According to r²SCAN+rVV10, the etch step (*Ge)2(*GeI)GeI + H(g) → Ge-H-Ge, with the radical bridging the two atoms whose bond has parted (H• breaking the Ge-Ge dimer bond) on I-terminated Ge(100)-(2×1), one I per dimer atom (1.28 nm^2 surface supercell) (remark: its electronic state is in doubt) has a new Ge–H bond length in the product of 1.70 Å.